DFT results

[DFT (LDA)] Ca and Ge co-doped wurtzite AlN (4.17% and 4.17% of cation sites, respectively), zero pressure, single Al44Ca2Ge2N48 SQS realization, lowest switching path found with all atoms free to move independently, 48 f.u. (remark: not checked against measurements): ΔEsw (switching barrier) = 88.5 meV per formula unit
[HSE06 on r²SCAN geometries] indium gallium oxide (amorphous, 1 In per 1 Ga), In atom (bonded to 6 O at 2.10 to 2.24 Å), undefected host, quenched structure no. 6 (remark: such values missed their lab check, which had only other elements; a learned potential made the glass): C_Q(¹¹⁵In) = 98 MHz
[PBEsol on r²SCAN geometries] TaN (tantalum mononitride) (P-6m2, hexagonal), Ir diffusion via vacancies, substituting for Ta, as a complex with a vacant Ta site (remark: not checked against measurements; activation energies built on it missed their lab check): in-plane migration barrier, (001) plane = 4.24 eV, upper bound on the 3D migration barrier = 4.83 eV, E_saddle,max (solute hops) − E_min (solute–vacancy pair) = 3.72 eV
[DFT (r2SCAN)] amorphous mixed oxide of indium, gallium and zinc in the atomic proportions 5:1:6, Zn atom (neighbours O at 1.86, 1.88 and 1.94 Å; nearest metal In at 2.97 Å; 4.1 Å from the defect) at an O vacancy holding one H (charge 0; as H on metal; the missing O was bonded to 1 In, 1 Ga and 1 Zn; nearest metals Ga at 2.0 Å, In at 2.1 Å, Zn at 2.5 Å, Zn at 3.3 Å and Zn at 3.7 Å) (remark: a learned potential made the glass; it may ionize in a larger cell; this form is never the stable one in HSE06): s-like net spin within the atom's PAW radius = 0.003 electrons, spin-up minus spin-down p occupancy of the atom's PAW sphere = 0.015 electrons, d contribution to the atomic spin moment inside the PAW sphere = 0.017 electrons